Simulation summary

We ran r²SCAN+rVV10 on perovskite BaZrO3 with 1 Mg for Zr and 1 W for Zr in 8 formula units (lowest arrangement found, stress-free, space group C2/m) (remark: not checked against measurements; its symmetry isn't settled) and found that its average bond length at the Ba sites is 2.939 Å, its minimum Ba bond distance d_min is 2.851 Å, its CN_eff(Ba) is 11.8, its Δr_max(Ba) from the ideal site is 0.11 Å, its average bond length at the Zr sites is 2.091 Å and its minimum Zr bond distance d_min is 2.056 Å.